We ran r2SCAN on r2SCAN+rVV10 geometries on an F atom (bonded to C, and to Hf of the surface; F-C 1.48 Å, F-surface Hf 2.35 Å) of intact adsorbed hexafluorobutadiene on bare m-HfO2(001) surface (adsorbate coverage of 0.95 per nm²) (remark: the surface is metastable, as it has a lower form; at best metastable, as a reacted form is lower; a bond of the surface opens) and found that its ground-state Bader charge of F is -0.65 e, its Q_Bader of F (final state, incl. core-hole charge) is 0.03 e and its screening electrons gained by the adsorbate with the core hole (Bader count, which overstates charge transfer) is 0.23.